Task: estimate the RPBE result for B at the Σ13 (320)[001] STGB in fcc Cu (one solute atom per 0.69 nm²) (remark: the same calculation in r2SCAN missed its lab check).
Answer: E_seg at the most stable segregation site, relative to an interstitial site in bulk Cu (negative if bound) -1.25 eV